Computed values

compound	case	functional	remark	result
amorphous Al$_2$O$_3$ on an amorphous InGaZnO$_4$ substrate	O vacancy with added F (charge +1; 0.9 Å into the amorphous Al2O3 from the interface; nearest its centre are F at 0.0 Å, Al at 1.8 Å and Ga at 1.9 Å) in a stack	PBEsol on HSE06 geometries	atoms' shifts narrowly missed their lab check; one small model of the interface; includes a wider rearrangement of the stack; atoms move off their sites	defect-induced O 1s BE shift in the initial-state approximation (one atom, 3.6 Å from the defect center) 0.61 eV; defect-induced O 1s BE shift in the initial-state approximation (one atom, 3.7 Å from the defect center) 0.63 eV; defect-induced Al 2p BE shift in the initial-state approximation (one atom, 3.7 Å from the defect center) 0.62 eV; defect-induced O 1s BE shift in the initial-state approximation (one atom, 3.8 Å from the defect center) 0.32 eV
amorphous SiO$_2$ on an amorphous InGaZnO$_4$ substrate	O vacancy with added N (charge 0; spin moment 1 μB; 1.3 Å into the amorphous InGaZnO4 from the interface; nearest its centre are N at 0.0 Å, Ga at 1.9 Å and In at 2.2 Å) in a stack	PBEsol on HSE06 geometries	atoms' shifts narrowly missed their lab check; one small model of the interface	initial-state contribution to the defect-induced O 1s binding-energy shift ΔE$_B$ of an individual atom 3.0 Å from the defect center (algebraically higher of 2 distinct shifts at that distance) 0.22 eV; initial-state contribution to the defect-induced O 1s binding-energy shift ΔE$_B$, averaged over 2 atoms at a distance of 3.1 Å from the defect center 0.00 eV; defect-induced Zn 2p BE shift in the initial-state approximation (one atom, 3.2 Å from the defect center) 0.06 eV; defect-induced initial-state O 1s binding-energy shift for one atom 3.2 Å from the defect center (lower-valued of 2 site types at that distance) -0.03 eV; initial-state contribution to the defect-induced O 1s binding-energy shift ΔE$_B$ of an individual atom 3.2 Å from the defect center (algebraically higher of 2 distinct shifts at that distance) 0.08 eV; initial-state contribution to the defect-induced O 1s binding-energy shift ΔE$_B$, averaged over 2 atoms at a distance of 3.3 Å from the defect center -0.04 eV
(100)-oriented orthorhombic Hf$_{0.5}$Zr$_{0.5}$O$_2$ on amorphous SiO$_2$	O vacancy with added Cl (charge +1; 0.1 Å into the amorphous SiO2 from the interface; nearest its centre are Cl at 0.0 Å, Hf at 2.5 Å and Zr at 2.5 Å) in a stack	PBEsol on HSE06 geometries	atoms' shifts narrowly missed their lab check; one small model of the interface; the alloy is an ordered stand-in	defect-induced O 1s BE shift in the initial-state approximation (one atom, 2.9 Å from the defect center) 0.14 eV; defect-induced O 1s BE shift in the initial-state approximation (one atom, 3.0 Å from the defect center) 0.31 eV; defect-induced O 1s BE shift in the initial-state approximation (one atom, 3.1 Å from the defect center) 0.15 eV; initial-state contribution to the defect-induced O 1s binding-energy shift ΔE$_B$, averaged over 2 atoms at a distance of 3.2 Å from the defect center 0.23 eV; defect-induced Si 2p BE shift in the initial-state approximation (one atom, 3.3 Å from the defect center) 0.21 eV; defect-induced O 1s BE shift in the initial-state approximation (one atom, 3.3 Å from the defect center) 0.22 eV
Mo(110)/amorphous Al$_2$O$_3$/Mo(110) with an excess of 6.2 O atoms nm⁻²	La on Al's site (2.4 Å into the amorphous Al2O3 from the electrode's outer plane; nearest its centre are La at 0.0 Å, O at 2.2 Å and O at 2.3 Å) in a stack	PBEsol on r2SCAN geometries	atoms' shifts narrowly missed their lab check; one small model of the interface; the stack has a lower, rebuilt form	defect-induced O 1s BE shift in the initial-state approximation (one atom, 2.2 Å from the defect center) -0.16 eV; initial-state contribution to the defect-induced O 1s binding-energy shift ΔE$_B$, averaged over 2 atoms at a distance of 2.3 Å from the defect center -0.33 eV; defect-induced O 1s BE shift in the initial-state approximation (one atom, 2.4 Å from the defect center) -0.04 eV; defect-induced O 1s BE shift in the initial-state approximation (one atom, 2.6 Å from the defect center) 0.00 eV; defect-induced Mo 3d BE shift in the initial-state approximation (one atom, 3.0 Å from the defect center) -0.17 eV; defect-induced O 1s BE shift in the initial-state approximation (one atom, 3.1 Å from the defect center) -0.05 eV
HfO2 on Si(001)	Si dangling bond (backed by three Si) with added OH (charge 0; 0.5 Å into the amorphous HfO2 from the interface; nearest its centre are O at 0.5 Å, H at 1.0 Å and Si at 1.3 Å) in a stack	PBEsol on HSE06 geometries	atoms' shifts narrowly missed their lab check; one small model of the interface	defect-induced O 1s BE shift in the initial-state approximation (one atom, 3.2 Å from the defect center) -0.08 eV; defect-induced O 1s BE shift in the initial-state approximation (one atom, 3.3 Å from the defect center) 0.02 eV; defect-induced O 1s BE shift in the initial-state approximation (one atom, 3.4 Å from the defect center) 0.00 eV; initial-state contribution to the defect-induced Hf 4f binding-energy shift ΔE$_B$, averaged over 2 atoms at a distance of 3.9 Å from the defect center -0.02 eV; defect-induced O 1s BE shift in the initial-state approximation (one atom, 4.0 Å from the defect center) 0.00 eV; initial-state contribution to the defect-induced O 1s binding-energy shift ΔE$_B$, averaged over 2 atoms at a distance of 4.1 Å from the defect center -0.01 eV